Simulation summary

crystal & space group & method & result \\
\hline
trigonal Pd₃P₂S₈ & P3̄m1 & r2SCAN+rVV10 shifted to the HSE06 gap & refractive index at long wavelengths 2.54; electronic permittivity 6.46; refractive index at 589 nm 2.77; birefringence at long wavelengths 0.196; birefringence at 589 nm 0.220; Abbe number 7.3 \\
PbMgBr4 & P2/m & r2SCAN shifted to the HSE06 gap with spin–orbit coupling & refractive index at long wavelengths 2.08; electronic permittivity 4.33; refractive index at 589 nm 2.18; birefringence at long wavelengths 0.153; birefringence at 589 nm 0.180; Abbe number 15 \\
orthorhombic Ba₃GaSe₄Cl & Pnma & r2SCAN+rVV10 shifted to the HSE06 gap & refractive index at long wavelengths 2.24; electronic permittivity 5.03; refractive index at 589 nm 2.35; birefringence at long wavelengths 0.055; birefringence at 589 nm 0.061; Abbe number 16 \\
orthorhombic Ca₃As₄ & Fdd2 & r2SCAN+rVV10 shifted to the HSE06 gap & refractive index at long wavelengths 3.43; electronic permittivity 11.8; refractive index at 589 nm 3.89; birefringence at long wavelengths 0.587; birefringence at 589 nm 1.325; onset of direct absorption at 1 per μm 1.40 eV \\